Relaxed structures from a DFT study of CuCl adsorbed on Al/Cu-terminated θ-CuAl2(101)

They can include metastable forms and reference structures, such as a clean host or a free molecule. Learned potentials proposed many of the starting structures, and made any amorphous part.

A slab (Al48ClCu25), relaxed in rev-vdW-DF2 with the first 30 atoms held:
74
Lattice="12.0884 0 0 -3.0221 11.6434 0 0 0 22.5" pbc="T T F"
Al 3.979 2.763 6
Al 10.023 2.763 6
Al 0.957 6.644 6
Al 7.001 6.644 6
Al -2.065 10.525 6
Al 3.979 10.525 6
Cu 0 1.254 6.348
Cu 6.044 1.254 6.348
Cu 3.022 5.135 6.348
Cu 9.066 5.135 6.348
Cu 0 9.016 6.348
Cu 6.044 9.016 6.348
Al 0.957 3.626 6.696
Al 7.001 3.626 6.696
Al 3.979 7.507 6.696
Al 10.023 7.507 6.696
Al 0.957 11.388 6.696
Al 7.001 11.388 6.696
Al 2.065 1.235 7.896
Al 8.11 1.235 7.896
Al -0.957 5.116 7.896
Al 5.088 5.116 7.896
Al 2.065 8.997 7.896
Al 8.11 8.997 7.896
Cu 3.022 3.607 8.244
Cu 9.066 3.607 8.244
Cu 0 7.488 8.244
Cu 6.044 7.488 8.244
Cu 3.022 11.369 8.244
Cu 9.066 11.369 8.244
Al 5.063 2.074 8.581
Al 11.114 2.08 8.593
Al 2.059 5.957 8.618
Al 8.076 5.958 8.605
Al -0.974 9.845 8.592
Al 5.074 9.852 8.595
Al 7.019 3.551 9.718
Al 3.977 7.484 9.732
Al 0.964 3.56 9.759
Al 10.031 7.455 9.776
Al 0.973 11.332 9.754
Al 7.018 11.32 9.78
Cu 3.008 2.042 10.149
Cu 9.056 2.039 10.144
Cu -0.017 5.923 10.145
Cu 3.015 9.817 10.142
Cu 6.008 5.95 10.203
Cu 9.065 9.815 10.151
Al 7.049 8.311 10.368
Al 0.961 0.506 10.504
Al 7.021 0.488 10.505
Al 3.969 4.375 10.52
Al 10.032 4.37 10.517
Al 0.939 8.283 10.482
Al 5.042 1.955 11.647
Al 8.082 5.893 11.644
Al 11.087 2.001 11.658
Al 1.999 5.898 11.686
Al -1.008 9.77 11.663
Al 5 9.761 11.75
Cu 6.076 4.241 11.948
Cu 3.032 0.425 12.034
Cu 9.091 0.423 12.031
Cu 0.024 4.306 12.035
Cu 2.968 8.206 11.992
Cu 9.117 8.197 12.079
Al 1.663 2.521 12.343
Al 7.713 2.494 12.343
Al 4.625 6.449 12.329
Al -1.327 6.403 12.354
Al 1.661 10.298 12.351
Al 7.748 10.315 12.365
Cu 6.705 8.076 12.755
Cl 5.651 6.685 14.351

A slab (Al48ClCu25), relaxed in rev-vdW-DF2 with the first 30 atoms held:
74
Lattice="12.0884 0 0 -3.0221 11.6434 0 0 0 22.5" pbc="T T F"
Al 3.979 2.763 6
Al 10.023 2.763 6
Al 0.957 6.644 6
Al 7.001 6.644 6
Al -2.065 10.525 6
Al 3.979 10.525 6
Cu 0 1.254 6.348
Cu 6.044 1.254 6.348
Cu 3.022 5.135 6.348
Cu 9.066 5.135 6.348
Cu 0 9.016 6.348
Cu 6.044 9.016 6.348
Al 0.957 3.626 6.696
Al 7.001 3.626 6.696
Al 3.979 7.507 6.696
Al 10.023 7.507 6.696
Al 0.957 11.388 6.696
Al 7.001 11.388 6.696
Al 2.065 1.235 7.896
Al 8.11 1.235 7.896
Al -0.957 5.116 7.896
Al 5.088 5.116 7.896
Al 2.065 8.997 7.896
Al 8.11 8.997 7.896
Cu 3.022 3.607 8.244
Cu 9.066 3.607 8.244
Cu 0 7.488 8.244
Cu 6.044 7.488 8.244
Cu 3.022 11.369 8.244
Cu 9.066 11.369 8.244
Al 5.068 2.076 8.593
Al 11.099 2.081 8.596
Al 2.056 5.961 8.597
Al 8.096 5.965 8.591
Al -0.983 9.844 8.584
Al 5.073 9.846 8.598
Al 0.953 3.562 9.732
Al 0.961 11.327 9.733
Al 7.006 3.572 9.755
Al 3.985 7.442 9.77
Al 10.039 7.448 9.757
Al 7 11.339 9.761
Cu 6.044 5.946 10.143
Cu 3.006 9.822 10.142
Cu 9.039 9.805 10.147
Cu 3.045 2.046 10.202
Cu 9.02 2.046 10.154
Cu 0.009 5.921 10.159
Al 4.096 4.344 10.387
Al 0.933 0.497 10.489
Al 10.014 4.393 10.497
Al 0.966 8.264 10.502
Al 6.998 8.274 10.505
Al 6.905 0.552 10.573
Al 5.037 9.779 11.643
Al 11.056 2.011 11.658
Al 1.994 5.909 11.747
Al 8.072 5.902 11.655
Al -1.025 9.71 11.658
Cu 2.968 0.347 11.976
Cu 9.066 0.434 12.03
Cu -0.025 4.319 12.032
Cu 6.097 4.352 12.04
Cu 3.036 8.21 12.02
Cu 9.067 8.194 12.037
Al 4.96 2.001 12.061
Al 1.611 2.529 12.287
Al 7.719 2.55 12.346
Al 4.732 6.478 12.349
Al 1.658 10.292 12.334
Al -1.35 6.436 12.353
Al 7.694 10.294 12.35
Cu 3.578 4.256 12.771
Cl 4.228 2.565 14.282
